| Formula | Theory | Remark | Result |
|---|---|---|---|
| elementary step CCHCH2CCCHCHC* + * → CHCCCH2CHC* + CHC* on Rh(211) | RPBE//rev-vdW-DF2 | - | energy barrier for the surface reaction from the adsorbed initial state 1.11 eV |
| the reaction Ta(NH3)Br* → Ta(NH2)Br* + H* on N-terminated ε-TaN(10-11) | optB88-vdW//rev-vdW-DF2 | the same calculation in rev-vdW-DF2 missed its lab check | energy barrier for the surface reaction from the adsorbed initial state 0.61 eV |
| elementary step cyclo[CCHCHCHCH]* → cyclo[CCCHCHCH]* + H* on the Co/Si-terminated CoSi(100) surface | optB88-vdW//rev-vdW-DF2 | the same calculation in rev-vdW-DF2 missed its lab check | energy barrier for the surface reaction from the adsorbed initial state 0.89 eV |
| SiBr3CH3(ads) → SiBr3(ads) + CH3(ads) on Si-terminated t-MoSi2(112) | r2SCAN+rVV10//rev-vdW-DF2 | the same calculation in rev-vdW-DF2 missed its lab check | energy barrier for the surface reaction from the adsorbed initial state 1.80 eV; E_a,app (from the gas-phase reactant) 1.24 eV |